{"compound": "Ag2PbMnCl6", "space_group": "R-3", "method": "DFT-HSE06", "calculated band gap [eV]": 4.08}
{"compound": "tetragonal Ti-Ru compound Ti3Ru (110) surface", "space_group": "P4/mmm", "system": "thickness t = 8.6 Å", "method": "HSE03", "work function [eV]": 4.11}
{"compound": "cubic palladium nickel antimonide PdNiSb (110) surface", "space_group": "F-43m", "system": "thickness t = 6.2 Å", "method": "r2SCAN+rVV10", "surface energy [J/m2]": 1.40}
{"compound": "tetragonal beryllium silver tin sulfide BeAg2SnS4 (100) surface", "space_group": "I-42m", "system": "thickness t = 13.1 Å", "method": "DFT-PBEsol", "electron affinity [eV]": 4.52}
{"compound": "monoclinic tin telluride SnTe5 (100) surface", "space_group": "P2/m", "system": "thickness t = 16.4 Å", "method": "DFT-PBEsol", "density of states within about 0.2 eV of the Fermi level [states/eV per atom]": 0.680}
{"compound": "Pd2Au16In9", "space_group": "I4mm", "system": "close pair", "method": "DFT-r2SCAN", "lattice constant a [Å]": 11.00, "lattice constant c [Å]": 8.477, "shortest distance between the two Pd atoms [Å]": 2.941}
{"compound": "Y2TeS", "space_group": "R3m", "method": "DFT-r2SCAN", "lattice constant a [Å]": 4.029, "lattice constant c [Å]": 21.34, "density [g/cm³]": 5.603, "mean distance to the nearest neighbour [Å]": 2.835, "shortest distance between two atoms [Å]": 2.721}
{"compound": "tetragonal Mn-Fe-Pt-Ni compound Mn4FePtNi4 (110) surface", "space_group": "P4/m", "system": "thickness t = 14.1 Å", "method": "DFT-PBEsol", "density of states within about 0.2 eV of the Fermi level [states/eV per atom]": 0.757, "spin polarisation near the Fermi level [%]": -38.98, "largest spin moment on one atom [μB]": 3.907}
{"compound": "A15 V3Ge", "system": "Sb_Ge, 1 in every 8 substituted", "method": "MACE-MPA-0 (machine-learned potential)", "substitution energy [eV]": 0.94}
{"compound": "Chevrel-phase Mo6BiSe8", "system": "Br_Se (4-fold site), 1 in every 16 substituted", "method": "OFR2", "remark": "doubtful: it includes the strain energy of another functional's geometry", "substitution energy [eV]": 0.05}
{"compound": "Sc4Au3In", "space_group": "R-3m", "method": "DFT-HSE06", "density of states within about 0.4 eV of the Fermi level [states/eV per atom]": 0.514}
{"compound": "orthorhombic ordered Sn0.25Si0.75 (100) surface", "space_group": "Pmmn", "system": "hydrogen-terminated film, 8.1 Å thick", "method": "DFT-HSE06", "ionization energy [eV]": 5.08}